alpha-germanium monotelluride [R3m], palladium in an interstitial position (Pdᵢ); HSE06 hybrid DFT; distance from the Pd atom to its nearest neighbour, Ge (charge 0): 2.54 Å